SrLaRu2Sn2 [P4mm] | PBEsol | bulk elastic modulus 62 GPa
Zr3Co4Zn [R-3m] | PBEsol | bulk elastic modulus 161 GPa
YNiAg [Cmcm] | PBEsol | bulk elastic modulus 102 GPa
LaPtZnAl2 [I4mm] | HSE06 | bulk elastic modulus 90 GPa
LiSrSb [P-6m2] | SevenNet-l3i5 (machine-learned potential) | bulk elastic modulus 33 GPa
SrCa2As2 [P-3m1] | PBEsol | bulk elastic modulus 40 GPa
HfIrGe2 [P4/nmm] | PBEsol | bulk elastic modulus 148 GPa
LaAgZnGa2 [I-4m2] | MACE-MPA-0 (machine-learned potential) | bulk elastic modulus 70 GPa